Simulation summary

[DFT (r2SCAN)] Ta2HfC2 (No. 71), chlorine at an interstitial site: binding energy of one added Cl atom = -0.47 eV, volume that one added Cl atom takes up = 11.4 Å³, change of the cell's net moment with one Cl atom added = 0.00 μB
[DFT (r2SCAN)] eta2-CuAl (C2/m), (31-3) surface: adsorption energy of whole NH3 in r2SCAN = -1.07 eV